Calculated properties

One Xe atom in low-density SiO2 glass (at one cell's bottleneck, in a ring of 10 Si and 10 O atoms, centred 2.88 Å from the nearest atom of the undisturbed glass, closest contact Xe to O 3.08 Å) was studied in transition-state theory on r²SCAN+rVV10 (remark: not checked against measurements; the glass is a bond-switching model; may hold only below about 10^4 Pa; the top is approximate, as no saddle converged; uncertain by an order of magnitude or more; a real film may be far more permeable), where its log₁₀ gas permeability in mol·m/(m²·s·Pa), that cell, dilute limit, 25 °C equals -18.3.